Computed values

crystal & symmetry & system & theory & result \\
\hline
Ce₄CaBa₃As₈ & R3̄m, No. 166 & - & r2SCAN+rVV10 & average volume per atom 29.7 Å^3/atom \\
Ti₂BiAgO₆ & R3, No. 146 & - & optB86b-vdW & average volume per atom 11.9 Å^3/atom \\
(111)-oriented RhRuTiSc surface & F4̄3m, No. 216 & - & r²SCAN & surface energy 2.44 J m-2 \\
ZrPt3 & P63/mmc & (0001) surface & r2SCAN+rVV10 & surface energy 2.14 J m-2 \\
Lu₃Pb₂Li₃Te₈ & P2/m, No. 10 & - & r2SCAN+rVV10 & theoretical density 6.89 g cm⁻³; energy relative to competing phases 40 meV atom⁻¹; cohesion energy 3.98 eV per atom \\
HfSeS₂ & P2₁/m, No. 11 & - & r2SCAN+rVV10 & formation enthalpy -1.34 eV per atom \\
hR24-WB₃ & R3̄m, No. 166 & - & r²SCAN & formation enthalpy -0.32 eV per atom \\
ZrSc₂O₅ & Cmcm, No. 63 & - & r²SCAN & magnetic moment per atom 0.00 μB per atom \\
DyCsSb₂Te₅ & Pnma, No. 62 & temperature: 300 & r2SCAN+rVV10 & c-axis phonon thermal conductivity κ_ph at room temperature (Boltzmann transport equation, r²SCAN meta-GGA) 0.41 W/m-K \\
MgKBr₃ & Pnma, No. 62 & - & HSE & ω_max(Γ) in HSE06 without LO-TO splitting 309 cm^-1; dS/dΩ of the strongest Raman line with ω > 50 cm⁻¹ (HSE06) 59.1 10⁻⁹ per cm and steradian; total Raman scattering efficiency above 50 cm⁻¹ (HSE06, LO modes excluded) 117.2 10⁻⁹ per cm and steradian; fraction of the total integrated Raman intensity in the strongest peak (HSE06) 50 %; frequency of the highest-intensity Raman-active mode at the HSE06 level 141 cm^-1 \\
GaAu₂Mg & P6₃/mmc, No. 194 & - & r²SCAN & theoretical density 11.20 g cm⁻³; energy relative to competing phases -21 meV atom⁻¹; cohesion energy 3.29 eV per atom; total density of states (TDOS) at E_F 0.21 per eV per atom \\
Ge₂N₂Te & Cmc2₁, No. 36 & - & r²SCAN & bulk modulus 70 GPa \\